Computed values

| Crystal | Case | Functional | Remark | O K-edge XAS onset shift vs. the same atom in the defect-free structure [eV] | Shift of the intensity-weighted mean energy of the O K-edge absorption vs. the same atom with the defect absent [eV] |
|---|---|---|---|---|---|
| non-crystalline InGaZnO4 formed by cooling at 270 kelvin per picosecond | O atom (of a hydroxyl; neighbours Zn at 2.03 Å (which has 4 O), Zn at 2.07 Å (4 O), In at 2.33 Å (6 O); H at 0.965 Å; 0.97 Å from the defect) at interstitial H (charge +1; as a hydroxyl; nearest metals Zn at 2.6 Å, Zn at 2.6 Å, Zn at 2.7 Å, In at 2.9 Å and Ga at 3.1 Å) | r2SCAN with a full core hole | such values missed their lab check; a learned potential made the glass | 1.22 | 0.68 |